1. the gas-phase protolysis SiH2I2 + CH3SH → SiH2ISCH3 + HI: ωB97M-V//ωB97X-D3(BJ) molar reaction enthalpy ΔrH at T = 298 K 12.9 kJ/mol, reaction Gibbs energy ΔrG at 100 °C and 1 bar 16.5 kJ/mol, reaction Gibbs energy ΔrG at 200 °C and 1 bar 17.6 kJ/mol, reaction Gibbs energy ΔrG at 300 °C and 1 bar 18.5 kJ/mol, reaction Gibbs energy ΔrG at 400 °C and 1 bar 19.4 kJ/mol
2. the gas-phase abstraction Ir(Me-amd)(CO)2 + Cl → Ir(CH3NC(CH3)NCH2)(CO)2 + HCl, Me-amd: N,N'-dimethylacetamidinate: PW6B95-D3(BJ)//ωB97X-D3(BJ) (remark: the same calculation in ωB97M-V missed its lab check on transition metals' reaction enthalpies) molar reaction enthalpy ΔrH at T = 298 K -68.7 kJ/mol
3. gas-phase reaction MoOCl4 + CH3CH2OH → MoO(CH3CH2O)Cl3 + HCl: PW6B95-D3(BJ)//ωB97X-D3(BJ) (remark: the same calculation in ωB97M-V missed its lab check on transition metals' reaction enthalpies) molar reaction enthalpy ΔrH at T = 298 K -36.6 kJ/mol
4. RuCl4 + Si2H6 → RuHCl3 + SiH3SiH2Cl (gas-phase ligand exchange): r²SCAN-D4//ωB97X-D3(BJ) (remark: not checked against measurements; a ground state's spin is unsure) molar reaction enthalpy ΔrH at T = 298 K -55.4 kJ/mol
5. ZrHCl3 + SiH4 → ZrH2Cl2 + SiH3Cl (gas-phase ligand exchange): ωB97M-V//ωB97X-D3(BJ) (remark: not checked against measurements) molar reaction enthalpy ΔrH at T = 298 K 121.4 kJ/mol, reaction Gibbs energy ΔrG at 100 °C and 1 bar 114.3 kJ/mol, reaction Gibbs energy ΔrG at 200 °C and 1 bar 111.9 kJ/mol, reaction Gibbs energy ΔrG at 300 °C and 1 bar 109.5 kJ/mol, reaction Gibbs energy ΔrG at 400 °C and 1 bar 106.9 kJ/mol
6. vapor-phase abstraction reaction of SiH2I2 with oxygen atoms producing SiHI2 and OH: PW6B95-D3(BJ)//ωB97X-D3(BJ) molar reaction enthalpy ΔrH at T = 298 K -71.9 kJ/mol
7. oxidative addition reaction Pt(CH2CHCH2)2 + H2O → PtH(CH2CHCH2)2(OH) in the gas phase: CCSD(T)//ωB97X-D3(BJ) (remark: the same calculation in ωB97M-V missed its lab check on transition metals' reaction enthalpies; the path may end in a higher isomer of the product) molar reaction enthalpy ΔrH at T = 298 K 113.1 kJ/mol
8. gas-phase protolysis NbH3Cp2 + N2H4 → NbH3(NH2NH)Cp + CpH: ωB97M-V//ωB97X-D3(BJ) (remark: this method missed its lab check on transition metals' reaction enthalpies) molar reaction enthalpy ΔrH at T = 298 K 109.3 kJ/mol, reaction Gibbs energy ΔrG at 100 °C and 1 bar 99.5 kJ/mol, reaction Gibbs energy ΔrG at 200 °C and 1 bar 96.6 kJ/mol, reaction Gibbs energy ΔrG at 300 °C and 1 bar 93.7 kJ/mol, reaction Gibbs energy ΔrG at 400 °C and 1 bar 90.7 kJ/mol
9. protolytic cleavage of a ligand from Al(CH3)2Cl by HN(CH3)2 yielding Al(N(CH3)2)(CH3)Cl and CH4 in the gas phase: PW6B95-D3(BJ)//ωB97X-D3(BJ) molar reaction enthalpy ΔrH at T = 298 K -96.3 kJ/mol
10. gas-phase ligand transfer Ti(N(CH3)2)4 + BCl3 -> Ti(N(CH3)2)3Cl + BCl2N(CH3)2: PW6B95-D3(BJ)//ωB97X-D3(BJ) (remark: not checked against measurements) molar reaction enthalpy ΔrH at T = 298 K -177.8 kJ/mol
11. gas-phase reaction cyclo[CH2CH2CHCHCHCHCHCH] → cyclo[CH2CHCHCHCHCHCHCH] + H: r²SCAN-D4//PBE0-D3(BJ) enthalpy change for the reaction at 298 K 212.2 kJ/mol
12. gas-phase reaction MoCl2I2 + HI → MoClI3 + HCl: r²SCAN-D4//ωB97X-D3(BJ) (remark: the same calculation in ωB97M-V missed its lab check on transition metals' reaction enthalpies) molar reaction enthalpy ΔrH at T = 298 K -6.1 kJ/mol